Calculated properties

Task: estimate the DFT (r2SCAN) result for Ag3BiRu2(SO4)6 (P-1).
Answer: calculated bandgap 0.87 eV

Q: What does DFT (r2SCAN) give for FeCo2BeSi2 (Cmmm)?
A: The crystal density is 6.78 g/cm3, the energy above the convex hull of competing phases is 67 meV per atom, the crystal binding energy relative to isolated atoms is 4.90 eV/atom and the DOS(E_F) is 0.21 per eV per atom.

Q: What does r2SCAN+U+rVV10 give for the T′-phase CuPr2O4(103) surface (remark: may be polar)?
A: The surface energy is 1.40 J/m².

Task: estimate the DFT-PBEsol result for the (001) surface of Pt2AlGe (P21/c).
Answer: E_vac − E_F 4.52 eV

Task: estimate the QSGW result for Ca2TeS (R-3m).
Answer: E_g^dir (QSGW) 4.44 eV

Task: estimate the r2SCAN+rVV10, against HSE06's band edges result for H in an interstitial position in TiAu2K2Te4 (P42/mcm, No. 132).
Answer: defect formation energy of interstitial hydrogen in the +1 charge state for E_F at the top of the valence band 1.53 eV

Q: What does r2SCAN+U give for Mn2CuO4 (Imma, No. 74)?
A: The incompressibility is 164 GPa.
As measured, Mn2CuO4 (Fd-3m) has a bulk modulus of 198 GPa.

Q: What does r2SCAN+rVV10 give for ZnMg2O3 (Immm, No. 71)?
A: The incompressibility is 178 GPa.